Simulation summary

Ca2AgBiTe4 in P2/m, #10
functional: DFT (PBEsol)
reciprocal of the direction-averaged inverse hole effective mass: 0.259 m_0
G_VRH: 21.01 GPa
VRH Young's modulus: 54.88 GPa
Poisson's ratio (Voigt–Reuss–Hill average): 0.306
aggregate compressional wave velocity VP: 3.467 km/s

MgHgZnCdS4 in Cm, #8
functional: PBEsol+D3(BJ)
reciprocal of the direction-averaged inverse hole effective mass: 0.314 m_0

ordered ZnSe0.2Te0.8 in Cm, #8, uniaxial [001] strain of +1%
functional: DFT-LDA
reciprocal of the direction-averaged inverse hole effective mass: 0.189 m_0
strain energy Es: 0.662 meV/atom
uniaxial stress (+ tensile, − compressive): 0.800 GPa

CaNa2Se2 in P-3m1, #164
functional: r2SCAN meta-GGA
reciprocal of the direction-averaged inverse hole effective mass: 1.195 m_0